DFT results

When monoclinic Ca₃Sr₈ (C2/m) is calculated with r2SCAN, the Sr 4d partial density of states at the Fermi level per eV per Sr atom is 0.72 and the Ca 3d partial density of states at the Fermi level per eV per Ca atom is 0.44.
When Ca2CoPt4Ge3 (P-4m2) is calculated with r2SCAN, the Ca 3d partial density of states at the Fermi level per eV per Ca atom is 0.27, the Co 3d partial density of states at the Fermi level per eV per Co atom is 0.73, the Pt 5d partial density of states at the Fermi level per eV per Pt atom is 0.50, the Ge 4s partial density of states at the Fermi level per eV per Ge atom is 0.032 and the Ge 4p partial density of states at the Fermi level per eV per Ge atom is 0.49.
When Hf4SnC3 (P63/mmc) is calculated with r2SCAN, the Hf 5d partial density of states at the Fermi level per eV per Hf atom is 0.42, the Sn 5s partial density of states at the Fermi level per eV per Sn atom is 0.017, the Sn 5p partial density of states at the Fermi level per eV per Sn atom is 0.16 and the C 2p partial density of states at the Fermi level per eV per C atom is 0.076.
When tetragonal SnAl₃Zn₄La₂ (P4̄m2) is calculated with r2SCAN, the La 5d partial density of states at the Fermi level per eV per La atom is 0.45, the La 4f partial density of states at the Fermi level per eV per La atom is 0.11, the Zn 3d partial density of states at the Fermi level per eV per Zn atom is 0.009, the Al 3p partial density of states at the Fermi level per eV per Al atom is 0.26, the Sn 5s partial density of states at the Fermi level per eV per Sn atom is 0.094 and the Sn 5p partial density of states at the Fermi level per eV per Sn atom is 0.21.
When RhAuBi6 (C2/m) is calculated with r2SCAN+rVV10, the Rh 4d partial density of states at the Fermi level per eV per Rh atom is 0.66, the Au 5d partial density of states at the Fermi level per eV per Au atom is 0.19, the Bi 6s partial density of states at the Fermi level per eV per Bi atom is 0.076 and the Bi 6p partial density of states at the Fermi level per eV per Bi atom is 0.45.
We ran r2SCAN on monoclinic TaY₂Ca₃N₆ (C2/m) and found that its Ca 3d partial density of states at the Fermi level per eV per Ca atom is 0.15, its Y 4d partial density of states at the Fermi level per eV per Y atom is 0.096, its Ta 5d partial density of states at the Fermi level per eV per Ta atom is 0.041 and its N 2p partial density of states at the Fermi level per eV per N atom is 0.97.
We ran r2SCAN on Mg11Rh4In9 (Cmmm) and found that its Rh 4d partial density of states at the Fermi level per eV per Rh atom is 0.60, its In 5s partial density of states at the Fermi level per eV per In atom is 0.093 and its In 5p partial density of states at the Fermi level per eV per In atom is 0.48.
When hexagonal InNb₄C₂Se (P6̄m2) is calculated with r2SCAN, the Nb 4d partial density of states at the Fermi level per eV per Nb atom is 0.59, the In 5s partial density of states at the Fermi level per eV per In atom is 0.053, the In 5p partial density of states at the Fermi level per eV per In atom is 0.15, the C 2p partial density of states at the Fermi level per eV per C atom is 0.082 and the Se 4p partial density of states at the Fermi level per eV per Se atom is 0.12.
We ran r2SCAN+rVV10 on cubic AmCuCs₂Br₆ (Fm3̄m) and found that its Cu 3d partial density of states at the Fermi level per eV per Cu atom is 0.78, its Am 6d partial density of states at the Fermi level per eV per Am atom is 0.023, its Am 5f partial density of states at the Fermi level per eV per Am atom is 2.34 and its Br 4p partial density of states at the Fermi level per eV per Br atom is 0.13.
When Zr6ZnTe2 (P-62m) is calculated with r2SCAN, the Zr 4d partial density of states at the Fermi level per eV per Zr atom is 0.53, the Zn 3d partial density of states at the Fermi level per eV per Zn atom is 0.017, the Te 5s partial density of states at the Fermi level per eV per Te atom is 0.003 and the Te 5p partial density of states at the Fermi level per eV per Te atom is 0.055.
When tetragonal AlGa₉Sc₂ (P4/mmm) is calculated with r2SCAN, the Sc 3d partial density of states at the Fermi level per eV per Sc atom is 0.66, the Ga 4s partial density of states at the Fermi level per eV per Ga atom is 0.11, the Ga 4p partial density of states at the Fermi level per eV per Ga atom is 0.26 and the Al 3p partial density of states at the Fermi level per eV per Al atom is 0.20.
We ran r2SCAN on tetragonal Ga₅CoTi (P4/mmm) and found that its Ti 3d partial density of states at the Fermi level per eV per Ti atom is 0.97, its Co 3d partial density of states at the Fermi level per eV per Co atom is 0.53, its Ga 4s partial density of states at the Fermi level per eV per Ga atom is 0.033 and its Ga 4p partial density of states at the Fermi level per eV per Ga atom is 0.14.
We ran r2SCAN+rVV10 on orthorhombic Y₄LaTe₆ (Cmcm) and found that its La 5d partial density of states at the Fermi level per eV per La atom is 0.29, its La 4f partial density of states at the Fermi level per eV per La atom is 0.13, its Y 4d partial density of states at the Fermi level per eV per Y atom is 0.77, its Te 5s partial density of states at the Fermi level per eV per Te atom is 0.004 and its Te 5p partial density of states at the Fermi level per eV per Te atom is 0.060.
We ran r2SCAN on orthorhombic CoMgB₄ (Pbam) and found that its Co 3d partial density of states at the Fermi level per eV per Co atom is 0.37 and its B 2p partial density of states at the Fermi level per eV per B atom is 0.077.
We ran r2SCAN on Pd3Pt3In2 (Pmmm) and found that its Pd 4d partial density of states at the Fermi level per eV per Pd atom is 0.86, its Pt 5d partial density of states at the Fermi level per eV per Pt atom is 0.88, its In 5s partial density of states at the Fermi level per eV per In atom is 0.17 and its In 5p partial density of states at the Fermi level per eV per In atom is 0.11.
When monoclinic Sn₂Au₆Sb (C2/m) is calculated with r2SCAN, the Au 5d partial density of states at the Fermi level per eV per Au atom is 0.081, the Sn 5s partial density of states at the Fermi level per eV per Sn atom is 0.088, the Sn 5p partial density of states at the Fermi level per eV per Sn atom is 0.37, the Sb 5s partial density of states at the Fermi level per eV per Sb atom is 0.046 and the Sb 5p partial density of states at the Fermi level per eV per Sb atom is 0.51.
We ran r2SCAN on orthorhombic Ga₂Au₃Cs (Pnma) and found that its Au 5d partial density of states at the Fermi level per eV per Au atom is 0.077, its Ga 4s partial density of states at the Fermi level per eV per Ga atom is 0.066 and its Ga 4p partial density of states at the Fermi level per eV per Ga atom is 0.59.
We ran r2SCAN on La3Cu2Zn2As4 (P-3m1) and found that its La 5d partial density of states at the Fermi level per eV per La atom is 1.81, its La 4f partial density of states at the Fermi level per eV per La atom is 0.13, its Cu 3d partial density of states at the Fermi level per eV per Cu atom is 0.13, its Zn 3d partial density of states at the Fermi level per eV per Zn atom is 0.013, its As 4s partial density of states at the Fermi level per eV per As atom is 0.014 and its As 4p partial density of states at the Fermi level per eV per As atom is 0.13.
We ran r2SCAN on orthorhombic Sn₄Ag₄Pr₃ (Immm) and found that its Pr 5d partial density of states at the Fermi level per eV per Pr atom is 0.37, its Ag 4d partial density of states at the Fermi level per eV per Ag atom is 0.038, its Sn 5s partial density of states at the Fermi level per eV per Sn atom is 0.012 and its Sn 5p partial density of states at the Fermi level per eV per Sn atom is 0.20.
When Pd6ZnSb2 (P-62m) is calculated with r2SCAN, the Pd 4d partial density of states at the Fermi level per eV per Pd atom is 0.19, the Zn 3d partial density of states at the Fermi level per eV per Zn atom is 0.005, the Sb 5s partial density of states at the Fermi level per eV per Sb atom is 0.071 and the Sb 5p partial density of states at the Fermi level per eV per Sb atom is 0.41.
We ran r2SCAN on cubic GaInYLa (F4̄3m) and found that its Ga 4p partial density of states at the Fermi level per eV per Ga atom is 0.23.
When hexagonal YNa₂F₆ (P6̄2m) is calculated with r2SCAN, the Y 4d partial density of states at the Fermi level per eV per Y atom is 0.010 and the F 2p partial density of states at the Fermi level per eV per F atom is 1.24.
We ran r2SCAN+rVV10 on orthorhombic Bi₄CuNi₂ (Cmcm) and found that its Ni 3d partial density of states at the Fermi level per eV per Ni atom is 0.39, its Cu 3d partial density of states at the Fermi level per eV per Cu atom is 0.086, its Bi 6s partial density of states at the Fermi level per eV per Bi atom is 0.025 and its Bi 6p partial density of states at the Fermi level per eV per Bi atom is 0.35.
We ran r2SCAN on orthorhombic Ni₃Ge₂ (Pmma) and found that its Ni 3d partial density of states at the Fermi level per eV per Ni atom is 0.60, its Ge 4s partial density of states at the Fermi level per eV per Ge atom is 0.036 and its Ge 4p partial density of states at the Fermi level per eV per Ge atom is 0.31.
We ran r2SCAN on hexagonal AgSrSi (P6̄m2) and found that its Sr 4d partial density of states at the Fermi level per eV per Sr atom is 0.43, its Ag 4d partial density of states at the Fermi level per eV per Ag atom is 0.11 and its Si 3p partial density of states at the Fermi level per eV per Si atom is 1.06.
We ran r2SCAN on cubic WVTa₂ (Fm3̄m) and found that its Ta 5d partial density of states at the Fermi level per eV per Ta atom is 0.55, its V 3d partial density of states at the Fermi level per eV per V atom is 0.83 and its W 5d partial density of states at the Fermi level per eV per W atom is 0.40.
When tetragonal SnY₂LaN (P4/mmm) is calculated with r2SCAN, the La 5d partial density of states at the Fermi level per eV per La atom is 0.78, the La 4f partial density of states at the Fermi level per eV per La atom is 0.12, the Y 4d partial density of states at the Fermi level per eV per Y atom is 0.93, the Sn 5s partial density of states at the Fermi level per eV per Sn atom is 0.025, the Sn 5p partial density of states at the Fermi level per eV per Sn atom is 0.19 and the N 2p partial density of states at the Fermi level per eV per N atom is 0.078.
We ran r2SCAN+rVV10 on monoclinic Ag₂As₂Se₅ (C2/m) and found that its Ag 4d partial density of states at the Fermi level per eV per Ag atom is 0.22, its As 4s partial density of states at the Fermi level per eV per As atom is 0.006, its As 4p partial density of states at the Fermi level per eV per As atom is 0.045 and its Se 4p partial density of states at the Fermi level per eV per Se atom is 0.51.
When tetragonal Ti₄GeBi₂ (I4/mcm) is calculated with r2SCAN, the Ti 3d partial density of states at the Fermi level per eV per Ti atom is 1.35, the Ge 4s partial density of states at the Fermi level per eV per Ge atom is 0.007, the Ge 4p partial density of states at the Fermi level per eV per Ge atom is 0.054, the Bi 6s partial density of states at the Fermi level per eV per Bi atom is 0.008 and the Bi 6p partial density of states at the Fermi level per eV per Bi atom is 0.19.
When tetragonal PdBa₄ (I4/mmm) is calculated with r2SCAN+rVV10, the Ba 5d partial density of states at the Fermi level per eV per Ba atom is 0.60 and the Pd 4d partial density of states at the Fermi level per eV per Pd atom is 0.022.
When cuprostibite (dicopper antimonide) is calculated with r2SCAN, the Cu 3d partial density of states at the Fermi level per eV per Cu atom is 0.097, the Sb 5s partial density of states at the Fermi level per eV per Sb atom is 0.029 and the Sb 5p partial density of states at the Fermi level per eV per Sb atom is 0.47.
When tetragonal Zr₂Sb (I4/mmm) is calculated with r2SCAN, the Zr 4d partial density of states at the Fermi level per eV per Zr atom is 0.80, the Sb 5s partial density of states at the Fermi level per eV per Sb atom is 0.008 and the Sb 5p partial density of states at the Fermi level per eV per Sb atom is 0.098.